First-principles data

With RPBE//r²SCAN+rVV10, we obtain for the etch step (*N)2SiCl2 + HF(g) → (*N)SiCl2F + *NH (HF breaking the Si-N back bond; once the site has reacted with 1 HCl; the site also has a dative bond to *NH2) on β-Si3N4(0001) with 6.0 Cl and 6.0 NH per nm² (1.50 nm² cell) (remark: not checked against measurements; includes the relief of any strain from the step before; other bonds change too) a ΔE (separated reactants → product) of -1.88 eV.
With rev-vdW-DF2, we obtain for CH3CH(CH3)O adsorbed on Pt(111) a shortest O-Pt distance (adsorbate O, surface Pt) of 2.18 Å, a carbon–carbon bond length in the adsorbate of 1.52 Å and a d_C–O of the adsorbed species of 1.47 Å.
Calculations on Ca on Ga's site next to Ge on Ga's site in wurtzite GaN [P63mc] (in its lowest form at each charge) with HSEsol (remark: its two charges lie on unlike sites or axes; not checked against measurements) yield a transition level ε(0/+) measured from the VBM of 0.14 eV, a pressure derivative of the (+1/0) level position above the valence-band maximum of -2 meV/GPa and a d[EC − ε(+1/0)]/dP of 39 meV/GPa.
With HSE06 on r²SCAN geometries, we obtain for an extra rhodium atom in amorphous SiO2 with an OH content of one group per six Si atoms (charge q = -1, EF − E_VBM = Eg/2, mean of the per-cell minimum-energy sites) (remark: not checked against measurements; the glass is a bond-switching model; the glass settled further in some cells) a solution energy relative to an isolated Rh atom of 0.24 eV.
With r²SCAN+rVV10, we obtain for wurtzite GaN with Mg on 16.7% of the cation sites and Zr on 16.7% of the cation sites ((0001) film at +2% biaxial strain, one quasi-random Ga32Mg8Zr8N48 cell, uniform polarization reversal through the layered hexagonal structure) an average volume per cation in the transition-state structure of 23.11 Å^3, a c/a (TS) of 1.416 and a calculated energy gap (at the transition state) of 1.6 eV.
Calculations on an O atom (bonded to C and Hf, and to Zr of the surface) of intact adsorbed Hf(MeCp)2Me(OMe) on hydroxylated (-111) face of monoclinic-phase ZrO2 bearing 4.5 bridging OH groups per square nanometer (adsorbate coverage of 0.75 per nm²) with PBEsol ΔSCF on r²SCAN+rVV10 geometries (remark: its lab check passed, but had no case like this) yield an O 1s binding energy (referenced to the vacuum level of the adsorbate-free surface, calibrated to one measured line) of 535.90 eV and a binding energy offset of the oxygen 1s photoemission peak from the substrate's own peak of 1.08 eV.
Calculations on CF on the bare (101) surface of anatase TiO2 (molecular adsorption, coverage 0.86 nm⁻²) with RPBE-D3//r²SCAN+rVV10 (remark: not checked against measurements; a self-trapped state could be lower; the gap nearly closes, so it's sensitive to the cell and method; at best metastable, as a reacted form is lower in r2SCAN+rVV10; a bond of the surface opens) yield an adsorption energy, defined as E(adsorbate/surface) − E(surface) − E(free adsorbate) of -2.85 eV.
With DFT-HSE06, we obtain for a vacancy–H defect pair (V_C–H_i) in 4H-silicon carbide [P63mc] (C(h) site, total magnetization 0 μ_B (q = +3) and 1 μ_B (q = +2), metastable structure at q = +3) (remark: one charge is never the lowest (negative U); such energies were too low in their lab check) a classical (Franck-Condon) emission energy for radiative electron capture at charge +3 of 1.53 eV, an E_abs for electron photoemission to the conduction band from q = +2 (vertical) of 2.92 eV, a vertical emission energy for radiative capture of a hole by the defect in charge state +2 of 0.22 eV and an E_opt (vertical), hole photoionization to the valence band from charge +3 of 1.61 eV.
Calculations on the aqueous cleavage of the Si-Si bond of SiH(OSiH3)2-SiH3 (a cluster model of silicon's native oxide) by F⁻ with NH4⁺ (associative reaction path, 1 M etchant as a preformed complex, 3 added explicit waters) with PBE0-D3(BJ)/SMD//B3LYP-D4 (remark: this method missed its lab check; the change with temperature is unreliable; B3LYP-D4 and ωB97M-V disagree, so the saddle may be misplaced) yield a log10 k (Eyring, per bond, k in s⁻¹, 80 °C, 1 M preassociated etchant) of 2.1.
With DFT-r2SCAN, we obtain for P on Si's site next to interstitial H in ZrSiO4 [I41/amd] (charge 0, atom: O with 1 P at 1.63 Å and 2 Zr at 2.13 to 2.19 Å, 1.6 Å from the defect) a ground-state partial charge on oxygen from Bader analysis of -1.41 e and a Δq_Bader(O) relative to the pristine bulk of 0.07 e.
With rev-vdW-DF2//r²SCAN+rVV10, we obtain for the etch step (*O)3Si(OH) + H2O(g) + H2O(g) → (*O)2Si(OH)2 + *OH + H2O(g) (H2O breaking the Si-O back bond, with a second H2O as the proton's relay) on amorphous SiO2 terminated with free OH groups at 1.4 per nm² (Si site, reactant r(Si-O) = 1.62, 1.64, 1.64, 1.66 Å, rupture of the 1.66 Å bond, A_cell = 1.45 nm²) (remark: r2SCAN+rVV10 missed its lab check on barriers; a higher saddle may lie on the way; one patch of a glass that a learned potential made; one site of one small amorphous model; the barrier may be largely the molecule's release from another site; the surface is metastable, as it has a lower form) a ΔE‡ relative to the adsorbed reactants of 1.49 eV, a transition-state energy relative to the separated reactants of -0.30 eV and a reverse activation energy relative to the adsorbed products of 1.81 eV.
With ωB97X-D3(BJ), we obtain for an intermediate of the gas-phase reaction MoO2Br2 + Si(OH)3(Si(OH)3) → MoO2(Si(OH)3)Br + SiBr(OH)3 (singlet, whose only reacting bonds are the old Si-Si and the new Si-Br, off the path; second reactant: a molecular model of an oxygen vacancy, which is an Si-Si bond; surface modeled: silica) an entropy difference ΔS vs. free reactants (298 K, 1 bar) of -216.5 J/(mol K), a Mo-O distance (shortest additional bond between the two reactants) of 2.06 Å, a Mo-O Mayer bond order (shortest additional bond between the two reactants) of 0.53, a Mo-O distance (longest additional bond between the two reactants) of 2.54 Å, a Mo-O Mayer bond order (longest additional bond between the two reactants) of 0.21 and a total Hirshfeld charge of the reactant 1 fragment of -0.15 e.
With r²SCAN on r²SCAN+rVV10 geometries, we obtain for the reaction Si-C + H2S → Si-SH + H-C of one molecule with one Si-C bond in SiOCN (amorphous, 11 at% H, model formula Si40O40N18C10H14) (for one 1.98 Å Si–C bond giving a low transition state and a low product, where the attacked Si has 2 O, 1 N and 1 C nearest neighbours and the leaving C has 2 H and 2 Si at 97°, 109° and 140° to the bond) (remark: barely checked against measurements; the glass is a bond-switching model; probably about 0.2 eV too low, to judge by coupled cluster on molecules) an activation energy Ea from the lowest-energy pre-reaction state at the bond of 1.05 eV.
Calculations on an In atom (bonded to 5 O; 3.99 Å from the defect) at interstitial H (charge +1; as a hydroxyl; nearest metals Zn at 2.5 Å, In at 2.6 Å, In at 2.7 Å, Zn at 2.9 Å and In at 3.1 Å) in amorphous InGaZnO_x (In/Ga/Zn molar ratio 2/1/2) with DFT-r2SCAN (remark: such values missed their lab check, which had only other elements; a learned potential made the glass) yield a ¹¹⁵In C_Q of -202 MHz and a quadrupole asymmetry parameter η of 0.74.
With DFT-r2SCAN, we obtain for vacancy-mediated migration of Sn in hafnium nitride [Fm-3m] (replacing nitrogen, with a nitrogen-site vacancy as its partner) (remark: not checked against measurements) a solute–vacancy binding energy (positive = attractive) of 0.36 eV.
With DFT-HSE06, we obtain for a Si vacancy with added 2 H near the interface of SiO2 on the polar faces of 4H-SiC (4H-SiC(0001) Si-face/SiO2, interface no. 1, 0.7 Å on the semiconductor side) (remark: one site in one model; a metastable level; the passivant doesn't stay bonded at the defect; the defect moves or rebonds away from this site; includes a wider rearrangement of the stack; its depth differs with its charge; this method missed its lab check) an Et − Ev (+4/+3), 4H-SiC of 0.61 eV and an Et − Ev (+3/+2), 4H-SiC of 1.05 eV.
Calculations on monoclinic (P21/c) Hf0.75Zr0.25O2 with Y on 12.5% of the cation sites and compensating vacancies on 3.12% of the O sites (stress-free, one quasi-random Hf21Zr7Y4O62 cell) with r²SCAN+rVV10 yield a crystallographic density of 8.470 g/cm³ and an effective frequency of the polar phonons of 337 cm^-1.
Calculations on an O atom (of a hydroxyl; neighbours In at 2.14 Å (which has 6 O), In at 2.24 Å (6 O); H at 0.982 Å; 0.98 Å from the defect) at interstitial H (charge -1; as a hydroxyl; nearest metals In at 2.6 Å, In at 2.6 Å, In at 2.7 Å, In at 2.7 Å and In at 3.1 Å) in a-InGaO (In:Ga = 3:1) with DFT-r2SCAN (remark: such values missed their lab check; a learned potential made the glass; metals trap two of the electrons, and in HSE06 such forms are almost never as stable as charge +1; includes a lasting rearrangement of the glass) yield a ¹⁷O quadrupolar coupling constant C_Q of 5.93 MHz and a quadrupole asymmetry parameter η of 0.71.
Calculations on the protonolysis reaction ScBr3(g) + CH3CH2OH(g) → Sc(CH3CH2O)Br2(g) + HBr(g) with collision-limit rate theory on r²SCAN-D4//ωB97X-D3(BJ) (remark: the same calculation in ωB97M-V missed its lab check on rates; no saddle was found, and the real rate may be far lower; the pair may be trapped as a complex) yield a log10 rate constant (upper bound, cm3 molecule-1 s-1, 100 °C, high-P limit) of -10.9, a log10 rate constant (upper bound, cm3 molecule-1 s-1, 200 °C, high-P limit) of -10.7, a log10 rate constant (upper bound, cm3 molecule-1 s-1, 300 °C, high-P limit) of -10.6 and a log10 rate constant (upper bound, cm3 molecule-1 s-1, 400 °C, high-P limit) of -10.4.
With DFT-r2SCAN, we obtain for the substitutional-interstitial Mn-C pair (Mn on the Co site) in cobalt [Fm-3m] (108-site cell, d_pair = 3.06 Å, 3 host neighbors in common, CN(C–Co) = 6) (remark: not checked against measurements; r2SCAN overstates cobalt's moment) a pair binding energy (positive when binding is favorable) of 0.119 eV.
With HSE06 + transition-state theory with r²SCAN prefactors, we obtain for O-vacancy defect in amorphous InGaZnO4 (168-atom model no. 8) (remark: a learned potential made the glass; not checked against measurements; corrected for the glass's own relaxation; a lower path may be missing) a lg(D / cm² s⁻¹) at 200 °C, Fermi level at EC, with trapping at charge 0 of -16.6, a lg(D / cm² s⁻¹) at 300 °C, Fermi level at EC, with trapping at charge 0 of -14.0 and a lg(D / cm² s⁻¹) at 400 °C, Fermi level at EC, with trapping at charge 0 of -12.2.
With rev-vdW-DF2, we obtain for the reaction Ir(MeCp)(chd)* → Ir(chd)* + (MeCp)* on Ir(211) precovered with 1.6 (MeCp) per nm² (1.82 nm² cell, chd: 1,3-cyclohexadiene) (remark: this method missed its lab check on clean surfaces' barriers) an Ea,app (from the gas-phase reactant) of -2.63 eV and a TS energy shift, covered minus clean surface, gas-referenced of 1.42 eV.
Calculations on a Mo vacancy near the amorphous SiO2/monolayer MoS2 interface (depth 3.1 Å in the MoS2 monolayer from interface 1, 6 S neighbours) with HISS (remark: one site in one model; a broken-symmetry spin state; the same calculation in HSE06 missed its lab check) yield a trap level Et(+1/0) measured from EV of the MoS2 monolayer of 0.05 eV.
With PBEsol on HSE06 geometries, we obtain for Rh on In's site in bixbyite In2O3 [Ia-3] (charge +1, spin 1/2, on the In site with 6 O at a mean 2.18 Å, about Ci symmetry, nucleus: Rh with 6 O at 1.99 to 2.05 Å, part of the defect and with the most spin) (remark: transition-metal guests' couplings missed their lab check; the orbital term is left out, and may be large) an isotropic hyperfine constant a_iso of rhodium-103 of 21.8 MHz and an anisotropic ¹⁰³Rh hyperfine constant b (A∥ = a + 2b) of 20.5 MHz.
With DFT-HSE06, we obtain for S at the O position (S_O) in HZO [Pc] (polar orthorhombic phase, Hf and Zr in alternate (001) planes, charge -1, spin 1/2, on the O site with 1 Hf and 2 Zr at a mean 2.11 Å, about C1 symmetry, nucleus: Zr with 6 O at 2.10 to 2.38 Å and 1 S at 2.37 Å, with the most spin) (remark: hardly checked against measurements for such a metal; much of the isotropic part may be the PAW potential's error; the isotropic part is numerically unsure by about 3 MHz; the orbital term is left out, and may be large; the isotropic part lacks core polarization) an isotropic component of the ⁹¹Zr hyperfine tensor of 68.2 MHz.
Calculations on the reaction 1/2 H2(g) → H(surface) on bare GaAs(110) following hydrogen adsorption, 13.3 × 10¹⁴ cm⁻² H added (in-plane supercell area: 1.35 nm2) with RPBE//r²SCAN+rVV10 (remark: r2SCAN+rVV10 missed its lab check on metals; a rebuilt layer, which a real surface needn't reach) yield an integral reaction energy at this coverage, averaged from zero coverage of 0.14 eV and a mean reaction energy between 11.8 nm⁻² and this coverage of 0.35 eV.
Calculations on the reaction RuO(cymene)* → Ru(cymene)* + O* on Ru(10-15) precovered with 8.9 O per nm² (1.69 nm² cell, cymene: p-cymene) with rev-vdW-DF2 (remark: this method puts whole depositions too far uphill; the layer rearranges into a higher form than its reference, and a lower one may exist; the layer rearranges into a lower form than its reference; the layer has a lower arrangement that the search missed; the search may have missed a lower arrangement of the layer) yield a reaction energy relative to isolated adsorbed species, without coadsorbate interactions of -0.89 eV.
With DD-r²SCAN, we obtain for Y on Hf's site next to a vacancy of O in HfO2 [Pca21] (in its lowest form at each charge) (remark: not checked against measurements) an Ω_rel at q = 0 of 4.3 Å^3.
Calculations on a shorted capacitor of polar (Pca21) ZrO2 (001) between Cu(111) electrodes (8 cation planes thick, fcc Cu strained to fit the film, abrupt single-domain model, polarization counted from cubic fluorite) with r²SCAN+rVV10 (remark: not checked against measurements) yield an internal electric field along the film normal (positive along the polarization) of 4.1 MV/cm.
With DFT-r2SCAN, we obtain for vacancy-mediated migration of In in Ni2Al3 [P-3m1] (Al sublattice, paired with V_Al, rich limits at the elemental references or the onset of spontaneous vacancy formation, other compounds not considered) (remark: this method missed its lab check; an upper bound; diffusion in real samples may be far faster) a Q with thermal equilibrium vacancies (Ni-rich limit) of 2.87 eV and a Q with thermal equilibrium vacancies (Al-rich limit) of 3.93 eV.
Calculations on the Ru(0001)/Ti(0001) coincidence interface with a solute S atom (1.01 nm² of interface per solute atom, supercell with 16:13 surface cells, rotation angle 13.9°, in-plane strains in Ti of 2.2% and 2.2%) with DFT-r2SCAN (remark: not checked against measurements; an idealized interface, with no sites tried inside the Ti; the conductor would break within itself first) yield an E_seg^FS (solute on the Ti fracture surface vs. substitutional in bulk Ru, negative if bound) of -5.68 eV.
Calculations on a Ti atom (in C9H21O3Ti; bonded to 3 O, and to Si of the surface) of the adsorbed product of the step Si-H* + Ti(OiPr)4 → Si-Ti(OiPr)3* + iPrOH on hydrogen-passivated Si0.5Ge0.5(100)-2×1 surface (one H on each dimer atom) (adsorbate coverage of 0.82 per nm²) with HSE06 ΔSCF on r²SCAN+rVV10 geometries (remark: not checked against measurements; one random arrangement of the alloy; the product may have lower forms; less sure, as electrons probably drifted into a level that the hole pulls down; less sure for a transition metal in a compound) yield a core-level Ti 2p3/2 binding-energy shift (relative to Ti bonded to 4 O in gaseous Ti(OiPr)4) of -1.59 eV.